DFT results

| crystal | symmetry | system | functional | result |
|---|---|---|---|---|
| CeTa₃S₆ | P6₃22, #182 | temperature: 300 | Boltzmann equation in r²SCAN | average frequency-normalised phonon broadening at room temperature at the r2SCAN level 0.3 %; relative coherence contribution to the lattice thermal conductivity at room temperature (BTE, r2SCAN) 1.08 % |
| Be₂SiP₂S | I-4m2, #119 | - | r²SCAN | magnetic moment 0.0 μB/atom |